Computed values

Formula & Space group & Method & Debye temperature from elastic wave velocities [K] \\
\hline
NiInGe & F-43m & GGA-PBEsol & 267.7 \\